{"formula": "O vacancy in the vicinity of the a-In3GaZn2O8/a-Al2O3 interface", "case": "2.6 Å from interface 1 in a-In3GaZn2O8, coordinated by 3 In and 1 Zn", "xc": "r²SCAN", "remark": "one site in one model; one charge is only metastable; the glass itself may hold the carrier; the defect moves or rebonds away from this site; not converged with the cell's size; a lower structure may be missing; the same calculation in HSE06 missed its lab check", "E(+2/+1) − EV, with EV of amorphous In3GaZn2O8 [eV]": 1.26}
{"formula": "near-interface O vacancy with 2 N substituted for 2 O beside it, for amorphous HfO2 on amorphous In3GaZn2O8", "case": "0.5 Å deep in a-In3GaZn2O8, measured from interface 1", "xc": "r²SCAN", "remark": "one site in one model; a metastable level in HSE06; the glass itself may hold the carrier; a nearby site is lower; a lower state of another sort isn't counted; the defect moves or rebonds away from this site; includes a wider rearrangement of the stack; the same calculation in HSE06 missed its lab check", "E(+2/+1) − EV, with EV of amorphous In3GaZn2O8 [eV]": 1.13}